Simulation summary

* Lu4Rh7Ge6 (Im-3m), neutral Lu interstitial, 34-atom cell: PBEsol density of electronic states g(E) within roughly 0.4 eV on either side of the Fermi level 0.353 states/eV per atom
* Sr2CuO2Cl (R-3m), Br substituting for Cl, 1 in 4: PBEsol calculated largest gap near E_F 2.373 eV, calculated HOMO-LUMO gap 2.373 eV
* tetragonal MgCr₅S₈ (I-4m2), neutral Mg interstitial, periodic cell with 28 atoms: PBEsol density of electronic states g(E) within roughly 0.4 eV on either side of the Fermi level 0.268 states/eV per atom, spin polarisation of the electronic states near the Fermi level 37.27 %, total spin magnetic moment of the cell 33.53 μ_B, maximum site-projected spin moment 3.395 μ_B
* orthorhombic MgY₃Pd₂CuAl₂ (Amm2), neutral Mg on the Al site, periodic cell with 36 atoms: r2SCAN+SOC density of electronic states g(E) within roughly 0.4 eV on either side of the Fermi level 0.593 states/eV per atom
* Ca2CdI6 (P-31m): rVV10 enthalpy of formation -1.62 eV/atom
* cubic double perovskite Cs₂KInCl₆, Pb incorporated on the In sublattice, 1 out of 4: LDA calculated largest gap near E_F 2.142 eV, calculated HOMO-LUMO gap 0.000 eV
* La2C2N4O (C2/c), Sr substituting for La, 1 in 8: PET-OMAD-S (machine-learned potential) substitution energy 0.28 eV
* MgAc2O4 (I4/mmm), (100) surface, 3.9 Å film: r2SCAN calculated E_gap 3.00 eV